| crystal | symmetry | case | theory | remark | result | lab value |
|---|---|---|---|---|---|---|
| LaAgMgAl4 | P4/mmm | - | SOGGA | - | lowest optical phonon at the zone centre (negative if imaginary) 91.54 cm⁻¹ | - |
| PdB$_4$ | R$\bar{3}$m, No. 166 | - | DFT (r2SCAN) | - | volume 8.2 Å³/atom | - |
| Ti$_2$HfNbRu$_4$ | P4/mmm, No. 123 | - | MACE-MPA-0 (machine-learned potential) | without LO-TO splitting | top optical phonon 289 cm-1 | - |
| Rb$_2$AlGaSiGe | Cm, No. 8 | - | hybrid DFT (HSE06) | - | hole mass (harmonic mean over directions) 0.145 m_e; energy of mixing from Rb2Ga2SiGe and Rb2Al2SiGe in the P-6m2 structure 1.684 meV/atom | - |
| CrFe$_2$ScN | P4/mmm, No. 123 | - | DFT (LDA) | - | density of states within about 0.4 eV of the Fermi level 1.037 states/eV per atom; largest spin moment on one atom 1.353 μB | - |
| K$_2$SnHfSe$_4$ | P2/m, No. 10 | - | PET-MAD-S 1.6 (machine-learned potential) | without LO-TO splitting | top optical phonon 190 cm-1 | - |
| Fe$_3$CoNi$_2$ | P4/mmm, No. 123 | - | LDA+SOC | - | density of states within about 0.2 eV of the Fermi level 1.289 states/eV per atom; largest spin moment on one atom 2.394 μB; largest orbital moment on one atom, in size 0.054 μB | - |
| FeGe2 | I4/mcm | +2.4% biaxial strain in the (110) plane | DFT-PBEsol | - | net moment 0.37 μB/atom | - |
| Hf$_2$NbV$_5$S$_{12}$ | P1, No. 1 | +1.2% biaxial strain parallel to (001) | DFT-PBEsol | - | theoretical smallest direct gap 0.436 eV | - |
| Pd$_2$CuSn$_4$ | R$\bar{3}$m, No. 166 | at p = 3 GPa | BEEF-vdW | - | density of states within about 0.2 eV of the Fermi level 0.390 states/eV per atom | - |
| BaP$_2$O$_6$ | P$\bar{3}$1m, No. 162 | in the RaP$_2$O$_6$ lattice | r²SCAN+D4 | without LO-TO splitting | top optical phonon 910 cm-1 | - |
| ordered SiTe$_{0.5}$S$_{1.5}$ | C2, No. 5 | - | PET-MAD-S 1.6 (machine-learned potential) | - | mean lattice thermal conductivity at 300 K 7.028 W/(m K); mean lattice thermal conductivity at 300 K with a single isotope of each element 7.201 W/(m K) | - |
| PbCd3TeSSe2 | Cm | at the lattice parameters of PbZn3TeSSe2 | DFT (r2SCAN) | - | lowest optical phonon at the zone centre (negative if imaginary) 15.20 cm⁻¹; long-wavelength refractive index (mean over directions) 2.920 | - |
| Y$_2$RuAl | P4/mmm, No. 123 | - | vdW-DF-cx | - | volume 21.2 Å³/atom | - |
| CV$_2$ | P$\bar{3}$m1, No. 164 | +1.8% shear, axes [0001] and [1$\bar{1}$00] | hybrid DFT (HSE06) | - | lowest optical phonon at the zone centre (negative if imaginary) 184.2 cm⁻¹ | - |
| CTe2 | Pa-3 | at 3 GPa | rVV10 | without LO-TO splitting | top optical phonon 1044 cm-1 | - |
| Fe3Al | Fm-3m | -1% biaxial strain in the (001) plane | DFT (r2SCAN) | - | lowest optical phonon at the zone centre (negative if imaginary) 177.3 cm⁻¹ | - |
| Sr$_2$H$_4$SeS$_3$ | Cm, No. 8 | -3% [001] uniaxial strain | mBEEF | - | theoretical band gap 3.92 eV | - |
| K$_4$InI$_3$Br$_2$ | C2/m, No. 12 | +3% [010] uniaxial strain | DFT (r2SCAN) | - | lattice constant a 15.35 Å; lattice constant b 7.111 Å; lattice constant c 10.86 Å; density 3.207 g/cm³; mean distance to the nearest neighbour 3.355 Å; shortest distance from In to its first shell of neighbours 3.439 Å | - |
| wurtzite AlAs | P6$_3$mc, No. 186 | -1.2% [0001] uniaxial strain | DFT (r2SCAN) | - | lowest optical phonon at the zone centre (negative if imaginary) 74.89 cm⁻¹; mean lattice thermal conductivity at 300 K 91.11 W/(m K); lattice thermal conductivity across the c axis at 300 K 91.32 W/(m K); lattice thermal conductivity along the c axis at 300 K 90.69 W/(m K); mean lattice thermal conductivity at 300 K with a single isotope of each element 91.11 W/(m K) | unstrained AlAs (F-43m): thermal conductivity 0.8 W/(cm K) (300 K); unstrained AlAs (sphalerite, F-43m): thermal conductivity 84 W/(m K) (300 K) |
| Cs$_3$ClBr$_2$ | P$\bar{3}$m1, No. 164 | - | DFT (r2SCAN) | - | mean electron mass 0.40 m_e | - |
| LaIrCoO$_6$ | P312, No. 149 | - | DFT-PBEsol | - | volume 12.5 Å³/atom | - |
| BaAsPN$_4$ | Cc, No. 9 | - | DFT-PBEsol | - | bulk modulus 102 GPa | - |
| Ga$_2$GeTe | I$\bar{4}$2d, No. 122 | - | PET-MAD-S 1.6 (machine-learned potential) | - | bulk modulus 54 GPa | - |